DFT results

compound  space group  case  method  result
magnesium ruthenium cobalt carbide MgRu₂CoC  P4/mmm  -  r2SCAN  density 8.109 g/cm³; mean distance to the nearest neighbour 2.105 Å; lattice constant a 4.036 Å; lattice constant c 3.739 Å; mean distance from the Ru site to its 2 nearest neighbours 2.018 Å
Ti-Cd compound Ti₂Cd₃  Fdd2  -  r2SCAN  density 7.325 g/cm³; mean distance to the nearest neighbour 2.868 Å; lattice constant a 10.35 Å; lattice constant b 14.49 Å; lattice constant c 5.233 Å; mean distance from the Cd site to its 12 nearest neighbours 3.037 Å
HgCu8  I4/mmm  -  r2SCAN  density 10.47 g/cm³; mean distance to the nearest neighbour 2.498 Å; lattice constant a 7.826 Å; lattice constant c 3.671 Å; mean distance from the Hg site to its 12 nearest neighbours 2.671 Å
double perovskite Ba₂CdWO₆  Fm3̄m  -  PBEsol  density 7.652 g/cm³; mean distance to the nearest neighbour 2.160 Å; lattice constant a 8.334 Å; mean distance from the Cd site to its 6 nearest neighbours 2.245 Å
yttrium gallium oxide Y₆Ga₃O₂  I4/mmm  -  r2SCAN  density 5.221 g/cm³; mean distance to the nearest neighbour 2.505 Å; lattice constant a 4.617 Å; lattice constant c 23.11 Å; mean distance from the Ga site to its first shell of neighbours 3.126 Å
Hf-Zn-Al-Ga compound HfZn₃AlGa₂  P1  -  r2SCAN  density 7.240 g/cm³; mean distance to the nearest neighbour 2.745 Å; lattice constant a 5.528 Å; lattice constant b 5.672 Å; lattice constant c 9.545 Å
ordered SrTe₀.₅Se₀.₅S  Pm  -  rev-vdW-DF2  density 4.411 g/cm³; mean distance to the nearest neighbour 2.679 Å; lattice constant a 4.257 Å; lattice constant b 4.121 Å; lattice constant c 9.587 Å; β of the conventional cell 93.53 °
SrCoGaO6  P312  -  r2SCAN  density 4.436 g/cm³; mean distance to the nearest neighbour 1.910 Å; lattice constant a 5.016 Å; lattice constant c 5.364 Å; mean distance from the Co site to its 6 nearest neighbours 1.817 Å
silver indium aluminum oxide AgInAl₂O₄  P6̄m2  -  r2SCAN  density 6.223 g/cm³; mean distance to the nearest neighbour 1.988 Å; lattice constant a 2.889 Å; lattice constant c 12.58 Å; mean distance from the In site to its 2 nearest neighbours 2.265 Å
Sr2RhNiSi2  P-4m2  -  r2SCAN  density 4.539 g/cm³; mean distance to the nearest neighbour 2.628 Å; lattice constant a 3.980 Å; lattice constant c 9.079 Å; mean distance from the Ni site to its 4 nearest neighbours 2.339 Å
TaCo2Al  Fm-3m  +1% biaxial strain in the (110) plane  PBEsol  density 10.47 g/cm³; mean distance to the nearest neighbour 2.544 Å; shortest distance from Co to its first shell of neighbours 2.543 Å; longest distance from Co to its first shell of neighbours 2.577 Å; strain normal to the (110) plane -0.738 %
hafnium platinum nickel germanide Hf₃Pt₂NiGe₃  P3m1  -  HSE06  density 12.09 g/cm³; mean distance to the nearest neighbour 2.575 Å; lattice constant a 4.271 Å; lattice constant c 10.46 Å; mean distance from the Hf site to its first shell of neighbours 2.732 Å